Calculated properties

Within DD-RSH-CAM, an oxygen vacancy in tetragonal SeO₂ (space group P4₂/mbc) (remark: further charges may be stable; The perfect crystal gains by a distortion that a defect or a carrier set off in another calculation, so it is probably unstable at 0 K, and these numbers are for the undistorted form) is found to have a transition level above valence band (+2/+1) of 2.34 eV, a transition level below conduction band (+2/+1) of 4.23 eV, a transition level above valence band (+1/0) of 2.49 eV and a transition level below conduction band (+1/0) of 4.08 eV.
Within DFT-HSE06, a substitutional manganese impurity at the niobium site in monoclinic SrNb₂O₆ (site multiplicity 4, Wyckoff letter e, coordinates 0.01 0.53 0.14) (remark: further charges may be stable) is found to have a transition level above valence band (-2/-3) of 3.50 eV and a transition level below conduction band (-2/-3) of 1.04 eV.
A selenium vacancy in monoclinic In₃SbSe₆ (space group P2₁/m) (site multiplicity 2, Wyckoff letter e, coordinates 0.64 0.25 0.06) was studied in DD-RSH-CAM (remark: further charges may be stable; By its imaginary polar vibration the perfect crystal would distort at 0 K, and these numbers are for the undistorted form), where its transition level above valence band (+2/0) equals 0.59 eV and its transition level below conduction band (+2/0) equals 0.56 eV.
A phosphorus vacancy in monoclinic Ba₂P₂S₆ (space group P2₁/c) was studied in DFT-HSE06, where its transition level above valence band (+3/+1) equals 0.00 eV and its transition level below conduction band (+3/+1) equals 4.29 eV.